{"compound": "NaGdIn2Br6", "space_group": "C2", "method": "r²SCAN+rVV10", "closest Gd–Br contact distance [Å]": 2.81, "closest Na–Br contact distance [Å]": 2.96, "closest In–Br contact distance [Å]": 3.17}